Computed values

compound  symmetry  case  method  remark  volume per atom [Å3/atom]
La2YCu3O6  C2/m  -  SevenNet-l3i5 (machine-learned potential)  -  17
MnPb4  Fmmm, #69  -1% (001) biaxial strain  GGA-PBEsol  not the ground state  28